First-principles data

Mo2S7SeSn2 (P3m1), at a pressure of 1 GPa / LDA / theoretical electronic band gap: 0.00 eV
As3In7P3Sb (Imm2), sheared by +3.38% between the [100] and [001] axes / AK13 / theoretical electronic band gap: 0.70 eV
IrRu2Ti3 (I4/mmm) / TPSS / theoretical electronic band gap: 0.00 eV
BaCaSr2Zn2Bi4 (Cm), -1.5% biaxial strain in the (001) plane / HSE06 / theoretical electronic band gap: 0.28 eV